Computed values

Compound & System & Functional & Remark & E_rel (rutile reference) [meV per formula unit] \\
\hline
brookite TiO2 with 2 substitutional Al_Ti and 1 V_O in 8 formula units & one quasi-random cell, stress-free & HSE06 on r2SCAN+rVV10 geometries & the same calculation in r2SCAN+rVV10 missed its lab check; these methods wrongly put other TiO2 phases below rutile; the brookite cell's phonons weren't tested & -41.7 \\
anatase TiO2 with 1 Dy for Ti and 1 F for O in 8 formula units & lowest arrangement found, stress-free & HSE06 on r2SCAN+rVV10 geometries & the same calculation in r2SCAN+rVV10 missed its lab check; the anatase cell is probably only metastable; these methods wrongly put other TiO2 phases below rutile & -113.1 \\
brookite TiO2 with 1 Al for Ti and 1 V for Ti in 8 formula units & lowest arrangement found, stress-free & PBEsol & the same calculation in r2SCAN+rVV10 missed its lab check; these methods wrongly put other TiO2 phases below rutile; the brookite cell's phonons weren't tested & -24.3 \\
anatase TiO2 with 1 Mg for Ti and 1 W for Ti in 8 formula units & lowest arrangement found, stress-free & HSE06 on r2SCAN+rVV10 geometries & the same calculation in r2SCAN+rVV10 missed its lab check; these methods wrongly put other TiO2 phases below rutile & -104.1 \\
brookite TiO2 with 1 Si for Ti in 16 formula units & stress-free & HSE06 on r2SCAN+rVV10 geometries & the same calculation in r2SCAN+rVV10 missed its lab check; these methods wrongly put other TiO2 phases below rutile; the brookite cell's phonons weren't tested & -33.6 \\
α-PbO2-type polymorph of TiO2 with 1 Ca-for-Ti and 2 F-for-O substitutions in 8 f.u. & lowest arrangement found, stress-free & r2SCAN+rVV10 & this method missed its lab check; these methods wrongly put other TiO2 phases below rutile; the α-PbO2-type cell's phonons weren't tested & -33.0 \\
α-PbO2-type TiO2 supercell (16 formula units) containing 1 Be on the Ti sublattice and 1 oxygen vacancy & lowest arrangement found, stress-free & LDA & the same calculation in r2SCAN+rVV10 missed its lab check; the rutile cell is partly reconstructed; the rutile cell can't hold a distortion that may lower it; the α-PbO2-type cell is partly reconstructed; these methods wrongly put other TiO2 phases below rutile; the α-PbO2-type cell's phonons weren't tested & 6.2 \\
α-PbO2-type TiO2 with 1 In for Ti and 1 Sb for Ti in 8 formula units & lowest arrangement found, stress-free & LDA & the same calculation in r2SCAN+rVV10 missed its lab check; these methods wrongly put other TiO2 phases below rutile; the α-PbO2-type cell's phonons weren't tested & -37.3 \\
brookite TiO2 with 2 substitutional B_Ti and 1 V_O in 16 formula units & lowest arrangement found, stress-free & r2SCAN+rVV10 & this method missed its lab check; these methods wrongly put other TiO2 phases below rutile; the brookite cell's phonons weren't tested & 2.5 \\
brookite TiO2 with 3 Ti replaced by Zr in a cell of 8 formula units & one quasi-random cell, stress-free & PBEsol & the same calculation in r2SCAN+rVV10 missed its lab check; the brookite cell is partly reconstructed; these methods wrongly put other TiO2 phases below rutile; the brookite cell's phonons weren't tested & -58.2 \\
α-PbO2-structured TiO2 with 1 In_Ti and 1 Ta_Ti substitutions in 8 formula units & lowest arrangement found, stress-free & PBEsol & the same calculation in r2SCAN+rVV10 missed its lab check; these methods wrongly put other TiO2 phases below rutile; the α-PbO2-type cell's phonons weren't tested & -40.9 \\
α-PbO2-structured TiO2 with 1 Nd_Ti and 1 Ta_Ti substitutions in 8 formula units & lowest arrangement found, stress-free & PBEsol & the same calculation in r2SCAN+rVV10 missed its lab check; functionals give different forms of the rutile cell; the α-PbO2-type cell is partly reconstructed; these methods wrongly put other TiO2 phases below rutile; the α-PbO2-type cell's phonons weren't tested & -121.6 \\
α-PbO2-type TiO2 with 1 La for Ti and 1 V for Ti in 8 formula units & lowest arrangement found, stress-free & HSE06 on r2SCAN+rVV10 geometries & the same calculation in r2SCAN+rVV10 missed its lab check; the rutile cell is partly reconstructed; the α-PbO2-type cell is partly reconstructed; these methods wrongly put other TiO2 phases below rutile; the α-PbO2-type cell's phonons weren't tested & 24.3 \\
anatase TiO2 supercell of 8 formula units with 1 B substituting for Ti and 1 F for O & lowest arrangement found, stress-free & LDA & the same calculation in r2SCAN+rVV10 missed its lab check; these methods wrongly put other TiO2 phases below rutile & 22.8 \\
anatase polymorph of TiO2 doped substitutionally with 1 Sc (for Ti) and interstitially with 1 H per 8 formula units & lowest arrangement found, stress-free & PBEsol & the same calculation in r2SCAN+rVV10 missed its lab check; these methods wrongly put other TiO2 phases below rutile & -31.8 \\
anatase-phase TiO2 with 2 Bi substituted for Ti and 1 O atom removed in a cell of 16 formula units & lowest arrangement found, stress-free & LDA & the same calculation in r2SCAN+rVV10 missed its lab check; the rutile cell can't hold a distortion that may lower it; the anatase cell is partly reconstructed; these methods wrongly put other TiO2 phases below rutile & -28.1 \\
TiO2 (anatase, 16 f.u.) with Ti partially replaced by 1 Ba and 2 Ta & lowest arrangement found, stress-free & r2SCAN+rVV10 & this method missed its lab check; the rutile cell is partly reconstructed; the rutile cell can't hold a distortion that may lower it; these methods wrongly put other TiO2 phases below rutile & -53.1 \\
TiO2 (anatase, 8 f.u.) with Ti partially replaced by 1 La and 1 Ta & lowest arrangement found, stress-free & LDA & the same calculation in r2SCAN+rVV10 missed its lab check; the rutile cell is partly reconstructed; these methods wrongly put other TiO2 phases below rutile & -97.3 \\
α-PbO2-type TiO2 with 1 Sc for Ti and 1 P for Ti in 8 formula units & lowest arrangement found, stress-free & r2SCAN+rVV10 & this method missed its lab check; the α-PbO2-type cell is partly reconstructed; these methods wrongly put other TiO2 phases below rutile; the α-PbO2-type cell's phonons weren't tested & -79.0 \\
TiO2 (anatase, 8 f.u.) with Ti partially replaced by 1 In and 1 V & lowest arrangement found, stress-free & PBEsol & the same calculation in r2SCAN+rVV10 missed its lab check; these methods wrongly put other TiO2 phases below rutile & -26.2 \\
anatase-phase TiO2 with 2 Dy substituted for Ti and 1 O atom removed in a cell of 8 formula units & lowest arrangement found, stress-free & PBEsol & the same calculation in r2SCAN+rVV10 missed its lab check; the anatase cell is probably only metastable; the anatase cell is partly reconstructed; these methods wrongly put other TiO2 phases below rutile & -94.1 \\
α-PbO2-type polymorph of TiO2 with 2 Sc-for-Ti and 2 Cl-for-O substitutions in 8 f.u. & lowest arrangement found, stress-free & r2SCAN+rVV10 & this method missed its lab check; the α-PbO2-type cell is partly reconstructed; these methods wrongly put other TiO2 phases below rutile; the α-PbO2-type cell's phonons weren't tested & -10.0 \\
anatase-phase TiO2 with 1 Sr substituted for Ti and 1 O atom removed in a cell of 8 formula units & lowest arrangement found, stress-free & HSE06 on r2SCAN+rVV10 geometries & the same calculation in r2SCAN+rVV10 missed its lab check; the anatase cell is probably only metastable; the anatase cell is partly reconstructed; these methods wrongly put other TiO2 phases below rutile & -92.7 \\
anatase-phase TiO2 with 2 In substituted for Ti and 1 O atom removed in a cell of 12 formula units & lowest arrangement found, stress-free & LDA & the same calculation in r2SCAN+rVV10 missed its lab check; the rutile cell can't hold a distortion that may lower it; these methods wrongly put other TiO2 phases below rutile & 0.3 \\